First-principles data

Q: What does GGA-PBE give for HfVO4 in P-4m2 (under 20 GPa)?
A: The volume is 9.5 Å³ per atom.

Q: What does GGA-PBEsol give for In2CrO6 in P-31m (-3% uniaxial strain along [0001])?
A: The volume is 11.0 Å³ per atom.